Simulation summary

At the r2SCAN + T-matrix and Boltzmann transport level, a Re_Ga center in wurtzite gallium nitride in P63mc, hexagonal (charge +2, 2 unpaired electrons, no free-carrier scattering, 1e20 defects/cm³) (remark: this method missed its lab check on dopants that give free carriers; the defect's scattering is probably a little low; leaves out scattering by the defect's spin or reorientation) shows a mode-averaged phonon-defect scattering rate at ν = 1 THz of 0.19 ns⁻¹, a mode-averaged phonon-defect scattering rate at ν = 1.5 THz of 1.3 ns⁻¹, a mode-averaged phonon-defect scattering rate at ν = 2 THz of 6.6 ns⁻¹, a mode-averaged phonon-defect scattering rate at ν = 3 THz of 150 ns⁻¹, a mode-averaged phonon-defect scattering rate at ν = 4 THz of 73 ns⁻¹ and a mode-averaged phonon-defect scattering rate at ν = 6 THz of 58 ns⁻¹.
According to r2SCAN on HSE06 geometries, Pb on Zn's site in wurtzite ZnO in P63mc (charge +1, spin 1/2, about C3v symmetry, nucleus: Zn with 4 O at 1.94 to 2.00 Å, 3.34 Å from the atom with the most spin, mean of 6 alike) (remark: the isotropic part lacks core polarization) has an a_iso(⁶⁷Zn) of -2.29 MHz and a ⁶⁷Zn anisotropic hyperfine constant b (A∥ = a + 2b) of 0.27 MHz.
According to DFT-r2SCAN, a Fe_N center in VN (vanadium nitride) in P-6m2, hexagonal (rich limits set by the pure elements or spontaneous vacancies, ignoring other compounds) (remark: not checked against measurements) has a Fe impurity formation energy in the V-rich limit, referenced to bulk Fe of 5.86 eV and a Fe impurity formation energy in the N-rich limit, referenced to bulk Fe of 8.57 eV.
At the HISS level, the Zr_Si–V_O pair in quartz (silica) in P3221, trigonal (net spin 0 μB at charge +2 and 1 μB at charge +1, in a metastable form at charge +1) (remark: it has rearranged away from the named sites; one charge is never the lowest (negative U); an unsure charge correction; this method missed its lab check) shows a trap level Et − Ev (2+/+) of 5.24 eV and a trap depth Ec − Et (2+/+) of 3.73 eV.
According to r2SCAN+rVV10 on r2SCAN geometries, cleavage on the (0001) plane of TaN in P-62m (ε-phase structure, a cut that shares one atomic plane's atoms between the two sides, with N outermost on one side and Ta and N on the other) (remark: not checked against measurements; r2SCAN probably overstates the clean faces' magnetism; this cut was chosen for its relaxed work, and a flat one may break fewer bonds) has an unrelaxed cleavage energy (total for both faces) of 9.00 J m-2 and a maximum traction under rigid separation (estimated at the r2SCAN peak-traction opening) of 66.5 GPa.
At the r2SCAN+rVV10 level, polar orthorhombic HfO2 with Sn substituting for 6.25% of the cations ((001) film at -2% biaxial strain, one quasi-random Hf30Sn2O64 cell, uniform polarization reversal through the tetragonal structure) (remark: this method missed its lab check; real films switch at far lower fields) shows an intrinsic coercive field for forward switching, from the steepest slope of the energy path of 19.6 MV/cm and a homogeneous-switching coercive field from the path's steepest slope, backward of 21.4 MV/cm.
According to ωB97M-V/SMD//B3LYP-D4, aqueous-phase Si–O bond scission in the SiO2 cluster model Si(OSiH3)2(OH)-OH by HO2⁻ without O–O cleavage in the anion (3 further explicit waters, etchant at 1 mol/L, associative path) (remark: this method missed its lab check) has a gas-phase electronic energy term in the Gibbs free energy barrier ΔG‡ at 25 °C of 79.6 kJ mol⁻¹, a solvation contribution to the Gibbs free energy of activation (implicit solvent, 25 °C) of -6.0 kJ mol⁻¹, a zero-point correction to the Gibbs free energy barrier at 25 °C of -6.3 kJ mol⁻¹, a thermal enthalpy contribution to ΔG‡ at 25 °C of 0.9 kJ mol⁻¹ and an entropic barrier −TΔS‡ at 25 °C of -1.5 kJ mol⁻¹.
At the DFT-HSE06 level, substitutional N on an O site near the amorphous Al2O3/amorphous InGaZn4O7 interface (1.0 Å into the amorphous InGaZn4O7 from interface 1, at a site bonded to 1 Al + 2 Ga + 1 Zn) (remark: one site in one model) shows a M_tot (spin) for charge state 0 of 1 μ_B, a shortest bond length of the N atom, to Al, charge state 0 of 1.932 Å, an IAO partial charge on N (charge state 0) of -0.74 e and a highest Hirshfeld atomic spin density, on N, q = 0 of 0.65 μ_B.
According to DFT-HSE06, Ru on Al's site in luzonite Ga3AlAs4 in P-43m (an ordered alloy) has a zero-phonon line for electron capture in charge state +1 of 0.93 eV.
At the transition-state theory with Eckart tunneling on r2SCAN-D4//ωB97X-D3(BJ) level, the gas-phase protolysis SiH3OCH3 + H2 → SiH4 + CH3OH (remark: the same calculation in ωB97M-V missed its lab check on rates) shows a log10 k_HPL at 100 °C (k in cm³/molecule/s) of -39.9, a log10 k_HPL at 200 °C (k in cm³/molecule/s) of -34.1, a log10 k_HPL at 300 °C (k in cm³/molecule/s) of -30.2 and a log10 k_HPL at 400 °C (k in cm³/molecule/s) of -27.4.
According to r2SCAN+rVV10, the etch step PF3(g) → F (on 3 Sr and 1 Ti) + PF2 (on 1 O and 2 Sr), with the surface's Ti-O, Sr-O and Sr-O parted (PF3 breaking its P-F bond) on bare tetragonal SrTiO3(001), SrO-ended (1.21 nm² cell) (remark: the saddle covers only a later part of the step; the saddle may be that of another motion) has a qTS(Sr) of the reacting atom (Bader) of 1.66 e, a qTS(O) of the reacting atom (Bader) of -1.56 e, a qTS(P) of the reacting atom (Bader) of 2.34 e and a qTS(F) of the reacting atom (Bader) of -0.85 e.
At the harmonic transition-state theory on rev-vdW-DF2 level, the formation of SiHCl2* and Cl* from SiHCl3* on the Ni/Si-terminated NiSi(111) slab with Ni preadsorbed at an areal density of 7.8 nm⁻² (1.16 nm² cell) (remark: this method missed its lab check on clean surfaces' barriers; only an estimate, as no saddle converged) shows a reactive sticking coefficient at 300 °C (log10) of 0.0.
According to DFT-PBEsol, an individual H atom on the (100) surface of Pd (remark: not checked against measurements) has an adsorption energy relative to the free atom (negative = bound) of -3.047 eV.
According to RPBE//rev-vdW-DF2, the reaction CH3C(C)C(CH)CH3* → CH3C(C)C(C)CH3* + H* on Al/Ru-terminated RuAl(110) has an energy barrier for the surface reaction from the adsorbed initial state of 0.19 eV.
At the DFT-PBEsol level, the band of the O-H stretch of hydrogen-bonded OH bonded to Ga and In (the higher in wavenumber of 2 such; one mode per cell) at the reacting site after the step O-H* + O-WF5* → (O)2WF4* + HF (earlier: WF6 binds at O-H and loses F as HF) on amorphous InGaZnO4 surface with 6.9 OH groups per nm² (1.2 nm² cell) (remark: such values missed their lab check in r2SCAN+rVV10; one small patch, and a learned potential made the glass; the product may have lower forms) shows a harmonic frequency of 3442 cm^-1.
At the DD-PBE0 on HSE06 geometries level, the Sn_Hf–O_i pair in monoclinic hafnium oxide (charge -1, spin 1/2, about C1 symmetry, nucleus: Sn with 7 O at 2.03 to 2.29 Å, part of the defect, 3.62 Å from the atom with the most spin) (remark: this charge is never the stable one; the isotropic part lacks core polarization) shows an isotropic ¹¹⁹Sn hyperfine coupling constant A_iso of 0.93 MHz and an anisotropic ¹¹⁹Sn hyperfine coupling constant b (A∥ = a + 2b) of -0.52 MHz.
At the DFT-HSE06 level, Mo on Ga's site in beta-Ga2O3 in C2/m (charge 0, spin 3/2, on the Ga site with 6 O at a mean 2.00 Å, about Cs symmetry, nucleus: Ga with 4 O at 1.82 to 1.86 Å, 3.37 Å from the atom with the most spin, mean of 2 alike) (remark: the isotropic part lacks core polarization) shows a ⁶⁹Ga A-tensor eigenvalue of least magnitude of 20.1 MHz, an intermediate-magnitude principal value of the ⁶⁹Ga hyperfine tensor of 20.1 MHz and a gallium-69 hyperfine parameter along the principal axis of strongest coupling of 22.8 MHz.
At the DFT-HSE06 level, a Zn_Pb center in antiferroelectric lead zirconate (on the 4g site with 4 O neighbours at a mean 2.50 Å) shows a highest stable charge state of 2 e and a lowest stable charge state of -2 e.
According to DFT-r2SCAN, As on Ga's site at the Ga core of the 30° Shockley partial in GaP in F-43m (Burgers vector 1/6⟨112⟩, line along ⟨110⟩, glide plane (111), core structure: glide set, with its core atoms paired along the line, one defect per 15.4 Å of line) has a nearest-neighbor distance of As at the dislocation core, charge state +2 of 2.31 Å, a Loewdin partial charge of the arsenic atom at the dislocation core, for overall defect charge +2 of 0.28 e, a core-centre distance of the minimum-energy site, charge +2 of 0.8 Å and a percentage excess in Voronoi volume, in the pristine core, at its preferred site in charge state +2 of 1.2 %.
According to DFT-HSE06, the Ga_Al centre near the interface of Al2O3-capped GaN(0001) (4.8 Å into the amorphous Al2O3 from interface 1, the Ga face, (0001), of GaN against Al2O3, at a site bonded to 4 O) (remark: one site in one model; a metastable level; this method missed its lab check) has a (-1/-2) charge transition level above the VBM of GaN of 2.96 eV, a (-1/-2) charge transition level below the CBM of GaN of 0.25 eV, a (-1/-2) charge transition level above the VBM of amorphous Al2O3 of 3.89 eV and an EC − Et (-1/-2, a-Al2O3) of 1.55 eV.
According to r2SCAN+rVV10, the reaction Ge-Se + HCl → Ge-Cl + H-Se of one molecule with one Ge-Se bond in GeSe2 glass (mean over 3 typical bonds) (remark: barely checked against measurements; a learned potential made the glass; probably about 0.2 eV too low, to judge by coupled cluster on molecules) has a ΔE‡ (relative to the separated gas molecule and glass) of 1.01 eV and an Ea (from the molecule's lowest state next to the bond) of 0.90 eV.
According to r2SCAN+rVV10, wurtzite AlN alloyed with Mg and Ti at 16.7% and 16.7% of the cation sites, respectively ((0001) film at +3% biaxial strain, one quasi-random Al32Mg8Ti8N48 cell, uniform polarization reversal through the layered hexagonal structure) has a transition-state volume per cation of 19.98 Å³, a c/a ratio in the transition-state geometry of 1.306 and a computed Eg (at the transition state) of 0.71 eV.
According to PBE0-D3(BJ)/SMD//B3LYP-D4 with no outer waters, the aqueous conversion of [Co(C4H5O6)(H2O)4]²⁺ (octahedral, singlet, ligand bound by 1 alcohol OH and 1 carboxyl O, protonated at alcohol O, carboxyl O and coordinated alcohol O) to [Co(C4H5O6)(H2O)5]²⁺ (octahedral, singlet, ligand bound by 1 carboxyl O, protonated at alcohol O ×2 and carboxyl O) (balanced by liquid water; ligand, in any protonation state: L-tartrate) (remark: not checked against measurements) has a standard Gibbs energy change at 25 °C of 16.9 kJ mol⁻¹.
At the DFT-PBEsol level, the band of the antisymmetric deformation of CH3 bonded to three Ru (2 modes per cell) at the reacting site before the step Me* → CH2* + H* (earlier: Me is adsorbed alone) on uncovered (0001) face of ruthenium (1.0 nm² cell) (remark: such values missed their lab check in r2SCAN+rVV10) shows a mean harmonic wavenumber weighted by IR intensity of 1223 cm^-1.
At the DFT-r2SCAN level, PtAl2 (platinum dialuminide) in Fm-3m, cubic (fluorite-type structure, in shear on (001) along [110], other stresses relaxed) (remark: past the first instability in r2SCAN) shows a smallest aluminum–aluminum separation at maximum stress between atoms that were neighbours at zero strain of 2.68 Å, a longest Al–Al bond length at peak stress (bonds as defined in the unstrained crystal) of 3.61 Å, a shortest interatomic distance d(Pt–Al) at the highest stress for pairs that were neighbours before straining of 2.44 Å and a length of the longest original Pt–Al bond at the stress maximum of 2.94 Å.
At the HSE06 + one-dimensional multiphonon theory level, the Ga_As–V_As pair in zinc-blende gallium arsenide (net spin 1 μB at charge 0 and 0 μB at charge -1, in a metastable form at charge -1) (remark: other routes probably dominate; such values missed their lab check badly, and real capture can be far faster) shows a direct multiphonon electron capture cross-section at 300 K, charge state 0 of 1.3e-21 cm², a direct multiphonon electron capture cross-section at 150 K, charge state 0 of 2.4e-24 cm², a direct multiphonon electron capture cross-section at 450 K, charge state 0 of 2.8e-20 cm², an electron capture coefficient Cn at 300 K by direct multiphonon capture, initial charge state 0 of 5.9e-14 cm³/s and a thermal activation energy of σn near 300 K, electron capture at q = 0 of 0.22 eV.
According to HSE06 on r2SCAN geometries, a recoiling As atom in AlAs in F-43m (bonded to 4 Al, 144-atom cell at 0 K, kicked along [-0.08 -1 -0.75], 33° from pointing at a bonded neighbour, on a line that passes 0.6 Å from the As atom 4.0 Å ahead, one trajectory after a recoil of 46.9 eV) (remark: not checked against measurements) has a stored energy of the relaxed damage of 12.64 eV.
According to G0W0@ωB97X-D3(BJ)//ωB97X-D3(BJ), gaseous Co(acac)(C4H6) (name: (acetylacetonato)(butadiene)cobalt) (remark: not checked against measurements; spin-contaminated) has a vertical ionization energy from occupied level 1 (counted from the HOMO, degenerate levels as one) of 7.2 eV, a vertical ionization energy from occupied level 2 (counted from the HOMO, degenerate levels as one) of 7.7 eV, a vertical ionization energy from occupied level 3 (counted from the HOMO, degenerate levels as one) of 7.9 eV, a vertical ionization energy from occupied level 4 (counted from the HOMO, degenerate levels as one) of 8.3 eV, a vertical ionization energy from occupied level 5 (counted from the HOMO, degenerate levels as one) of 8.5 eV and a vertical ionization energy from occupied level 6 (counted from the HOMO, degenerate levels as one) of 8.8 eV.
At the DFT-HSE06 level, Sr/Ta co-substituted Pca2₁ HfO2 (Sr on 6.25% of cation sites, Ta on 12.5% of cation sites) (stress-free, one quasi-random Hf26Ta4Sr2O64 cell, single domain, axis 1 the long one and 3 along the polarization as counted from fluorite) (remark: not checked against measurements) shows a piezoelectric stress constant e33 of -1.29 C/m2, a piezoelectric stress constant e31 of -2.74 C/m2, a piezoelectric stress constant e32 of -1.72 C/m2, a piezoelectric stress constant e15 of -0.35 C/m2 and a piezoelectric stress constant e24 of 0.63 C/m2.
At the TASK level, interstitial H near the interface of SiO2 on Ge(001) (1.0 Å into the amorphous SiO2 from interface 2, bonded to 1 O at charge +1, bonded to 1 Ge at charge -1) (remark: one site in one model; its rebonding leaves an atom further out short of a bond; the H stays a proton, with its electrons on the stack's own atoms; its depth differs with its charge; the same calculation in HSE06 missed its lab check) shows an effective electron correlation energy, U_eff, of the defect in charge state 0 of -0.49 eV.
At the r2SCAN-D4/SMD//B3LYP-D4 level, the H3PO4-assisted Si(NH2)2F-NH2 + H2O reaction (aqueous Si–N cleavage, silicon nitride cluster model) (3 further explicit waters, etchant at 1 mol/L, associative path) (remark: this method missed its lab check; the change with temperature is unreliable; another of the molecules may react from a side branch more easily; ωB97M-V's Si-N barriers are far below those from measured etch rates) shows a lg(k/s⁻¹) per bond from Eyring theory at 80 °C and c(etchant) = 1 mol/L of 5.9 and a lg(k/s⁻¹) per bond from Eyring theory at 160 °C and c(etchant) = 1 mol/L of 7.1.
At the DFT-r2SCAN level, a freestanding (110) thin film (t = 1.86 nm) of RuSi (ruthenium monosilicide) in Pm-3m, cubic (9 atomic layers) (remark: this method missed its lab check on elements' work functions) shows a work function of 4.96 eV.